Computed values

r2SCAN gives InN in P63mc, No. 186 (WZ, (0001)[2-1-10] shear loading, other σij = 0) a separation of the indium–nitrogen neighbours most extended by the load when sheared to 17.5% strain of 2.189 Å, a separation of the indium–nitrogen neighbours most extended by the load when sheared to 21% strain of 2.197 Å, a separation of the indium–nitrogen neighbours most extended by the load when sheared to 24.5% strain of 2.205 Å, a separation of the indium–nitrogen neighbours most extended by the load when sheared to 28% strain of 2.213 Å, a separation of the indium–nitrogen neighbours most extended by the load when sheared to 29.8% strain of 2.217 Å and a separation of the indium–nitrogen neighbours most extended by the load when sheared to 31.5% strain of 2.221 Å.